Computed values

amorphous indium gallium zinc oxide with an atomic ratio of In:Ga:Zn = 1:3:2, Ga atom (with a share of the trapped electrons; neighbours O at 1.90, 1.91 and 1.96 Å; nearest metal Zn at 2.43 Å; 1.75 Å from the defect) at an O vacancy with one H 3.9 Å away (charge -1; as H on metal; the missing O was bonded to 2 Ga and 1 Zn; the metals nearest to the vacant site are Zn at 1.2 Å, Ga at 1.8 Å, Ga at 2.2 Å, Zn at 3.1 Å and Zn at 3.6 Å) by LAK on r2SCAN geometries (remark: such values missed their lab check; a learned potential made the glass; metals trap two of the electrons, and in HSE06 such forms are almost never as stable as charge +1; includes a lasting rearrangement of the glass) => ⁷¹Ga QCC (C_Q) -30.6 MHz, quadrupolar asymmetry 0.44
amorphous Ga-Zn-O with Ga:Zn = 1:2, O atom (bonded to 2 Ga and 2 Zn; 1.85 Å from the defect) at an O vacancy holding one H (charge -1; as H on metal; the missing O was bonded to 3 Ga; nearest metals Ga at 1.5 Å, Ga at 1.9 Å, Ga at 2.0 Å, Zn at 2.5 Å and Zn at 3.4 Å) by HSE06 on r2SCAN geometries (remark: such values missed their lab check; a learned potential made the glass; it may ionize in a larger cell; metals trap two of the electrons, and in HSE06 such forms are almost never as stable as charge +1) => ¹⁷O QCC (C_Q) 2.91 MHz
H/Si(001)-(2×1) (fully covered apart from the reacting sites), band of the symmetric Ge-Si stretch of Si bonded to two Cl and two Ge (mixed with the symmetric Si-Cl stretch of Cl bonded to Si; one mode per cell) at the reacting site after the step SiCl2(g) → SiCl2* (at the two atoms of one dimer (bare Ge and bare Ge)), 2.4 nm² cell by r2SCAN+rVV10 (remark: not checked against measurements; the product may have lower forms; less sure, as it couples to atoms that were held) => out-of-plane IR intensity per cell 2.0 km/mol
monoclinic zirconia (space group P2_1/c), Y_Zr-Ge_Zr associate, charge 0, spin 1/2, about C1 symmetry, nucleus: O with 3 Zr at 2.12 to 2.18 Å and 1 O at 2.20 Å, with the most spin by DD-PBE0 on HSE06 geometries (remark: a lower, rearranged state exists) => ¹⁷O isotropic hyperfine coupling constant -59.3 MHz, anisotropic ¹⁷O hyperfine coupling constant b (A∥ = a + 2b) -83.9 MHz, oxygen-17 quadrupole coupling constant (QCC) -7.81 MHz, Voronoi spin population of the atom 0.519 electrons
Pd on Ta's site in amorphous Ni50Ta50, mean over sites by PBEsol on r2SCAN geometries (remark: not checked against measurements; a learned potential made the glass; only 2 sites gave a value) => E_sub (vs. bulk Pd and bulk Ta) -0.57 eV
titanium aluminum nitride (TiAlN2) (space group I4_1/amd), S_i defect, S takes a site of N and pushes that atom out, under 1 bar of S2, if no compound forms by r2SCAN (remark: not checked against measurements; the small cell strains the interstitial, raising its energy) => log₁₀ ceq (dissolved S atoms per host atom, T = 100 °C) -81.6, log₁₀ ceq (dissolved S atoms per host atom, T = 400 °C) -47.5, log₁₀ ceq (dissolved S atoms per host atom, T = 800 °C) -31.7
Mo (molybdenum) (space group Im-3m), random distribution of Ir on the Mo sublattice, 3.0 per 100 lattice sites by LDA on PBEsol geometries => g(EF), electronic density of states per atom at the Fermi level 0.69 states/(eV atom)
Si dangling bond with three C neighbors and an added Cl atom near the polar 4H-SiC/SiO2 interface in model 2, 0.8 Å into the 4H-SiC from interface 1, the Si face, (0001), of 4H-SiC against SiO2 by r2SCAN (remark: one site in one model; shallow levels aren't counted; a lower structure may be missing) => stable charge state across the 4H-SiC band gap 0.00 e